With GGA-PBEsol, we obtain for SiC (space group P3m1) an energy relative to the P63mc phase of 1.00 meV per atom.

Calculations on monoclinic indium selenide bromide (InSeBr) (space group P2_1/m, no. 11) with DFT-LDA (remark: doubtful: it includes the strain energy of another functional's geometry) yield an energy relative to the P63mc phase of 6.78 meV per atom.